formula	symmetry	case	theory	remark	result
tetragonal AuCo$_2$Hf$_2$	#127	(100) slab, d$_{slab}$ = 10.4 Å	DFT-HSE06	doubtful: it includes the strain energy of another functional's geometry	surface energy γ 2.15 J m-2
tetragonal ZnHf$_5$	#123	(110) slab, d$_{slab}$ = 6.7 Å	HSE03	doubtful: it includes the strain energy of another functional's geometry	surface energy γ 1.76 J m-2
monoclinic Sn$_2$Au$_3$Sb$_2$	#12	(110) slab, d$_{slab}$ = 4.0 Å	SevenNet-0 (machine-learned potential)	-	surface energy γ 0.23 J m-2
monoclinic Zr$_5$InN$_4$	#12	-	PET-MAD-S 1.6 (machine-learned potential)	-	Debye temperature from elastic constants 438.0 K